Calculated properties

MoPd₃Pt₁₂ (space group P4/mmm) / DFT (r2SCAN) / net magnetization 0.06 Bohr magnetons per atom
In₂Pt₃Sc (space group Cmmm) / DFT (r2SCAN) / Re εr at 633 nm wavelength -0.67 / dielectric loss factor ε″ at 633 nm wavelength 22
Sn3GeTe4 (space group P4/mmm) / r2SCAN+rVV10 / elastic modulus c11 92.0 GPa / elastic modulus c12 51.2 GPa / elastic modulus c13 1.2 GPa / elastic modulus c33 143 GPa / elastic modulus c44 19.7 GPa / elastic modulus c66 70.1 GPa
Sr2Pd3PtBi4 (space group P-4m2) / r2SCAN+rVV10 / closest Pd–Bi contact distance 2.68 Å / closest Pt–Bi contact distance 2.76 Å / closest Sr–Pd contact distance 3.50 Å
HfZr3Si2 (space group Fmm2) / DFT (r2SCAN) / heat of formation -0.81 eV/atom
C₃₀H₄₀S₂ (space group P1̄) / r2SCAN+rVV10 / zz component of the S electric-field-gradient tensor in its principal axis system 17.2 ×10²¹ V/m² / S quadrupolar asymmetry parameter ηQ 0.74 / magnitude of the S quadrupole coupling constant 28.8 MHz / max. NQR freq. (S) 15.7 MHz
K₄O₄Rh (space group C2/m) / r2SCAN shifted to the HSE06 gap / index of refraction at 589 nm along a principal axis tilted 29° from a 1.68 / nb(589 nm) 2.22 / n at 589 nm along the indicatrix axis 44° from the crystallographic c axis 2.23
CHf₄N (space group I4₁md) / DFT (r2SCAN) / B0 194 GPa